{"compound": "Ni5Au7AgIn3", "space_group": "Amm2", "method": "DFT-PBE", "density of electronic states g(E) within roughly 0.4 eV on either side of the Fermi level [states/eV per atom]": 0.631}
{"compound": "La5Ge3", "space_group": "P6_3/mcm, #193", "method": "DFT-PBEsol", "density of electronic states g(E) within roughly 0.4 eV on either side of the Fermi level [states/eV per atom]": 1.034}
{"compound": "Nb3MoO8", "space_group": "Cmmm, #65", "method": "DFT (r2SCAN)", "density of electronic states g(E) within roughly 0.4 eV on either side of the Fermi level [states/eV per atom]": 0.284, "degree of spin polarisation around E_F [%]": -32.98, "largest on-site spin moment [μ_B]": 1.997}
{"compound": "TaMo3S5Se3", "space_group": "Pm, #6", "system": "ε_[001] = +0.75%, uniaxial", "method": "DFT (r2SCAN)", "density of electronic states g(E) within roughly 0.4 eV on either side of the Fermi level [states/eV per atom]": 0.216}
{"compound": "FeCo3S8", "space_group": "R-3, #148", "system": "-2% isotropic strain within the (0001) plane", "method": "DFT (LDA)", "density of electronic states g(E) within roughly 0.4 eV on either side of the Fermi level [states/eV per atom]": 0.587, "degree of spin polarisation around E_F [%]": 24.12, "largest on-site spin moment [μ_B]": 0.601}
{"compound": "ZrTi5N6", "space_group": "C2/m, #12", "method": "DFT-PBEsol", "density of electronic states g(E) within roughly 0.4 eV on either side of the Fermi level [states/eV per atom]": 0.396}
{"compound": "Co5Ni2SiGe3", "space_group": "P-6m2, #187", "system": "P = 6 GPa", "method": "DFT (r2SCAN)", "density of electronic states g(E) within roughly 0.4 eV on either side of the Fermi level [states/eV per atom]": 0.632, "degree of spin polarisation around E_F [%]": -28.04, "largest on-site spin moment [μ_B]": 1.192}
{"compound": "TiIr2NbO8", "space_group": "Cmmm, #65", "system": "P = 4 GPa", "method": "DFT (r2SCAN)", "density of electronic states g(E) within roughly 0.4 eV on either side of the Fermi level [states/eV per atom]": 0.271}
{"compound": "BaSr2Nb3O9", "space_group": "P4/mmm, #123", "method": "DFT-PBE", "remark": "doubtful", "density of electronic states g(E) within roughly 0.4 eV on either side of the Fermi level [states/eV per atom]": 0.234}
{"compound": "Ta2Mo4CN5", "space_group": "P3m1, #156", "method": "DFT (r2SCAN)", "density of electronic states g(E) within roughly 0.4 eV on either side of the Fermi level [states/eV per atom]": 0.372}
{"compound": "Au10CdSn", "space_group": "C2", "method": "rev-vdW-DF2", "density of electronic states g(E) within roughly 0.4 eV on either side of the Fermi level [states/eV per atom]": 0.293}
{"compound": "ordered FeAs0.5Sb0.5", "space_group": "Amm2, #38", "system": "+3% biaxial strain parallel to (001), zero out-of-plane strain", "method": "DFT-PBEsol", "density of electronic states g(E) within roughly 0.4 eV on either side of the Fermi level [states/eV per atom]": 1.055, "degree of spin polarisation around E_F [%]": -40.33, "largest on-site spin moment [μ_B]": 1.586, "elastic strain energy [meV per atom]": 25.59, "mean in-plane stress σ_∥ (positive = tensile) [GPa]": 8.255}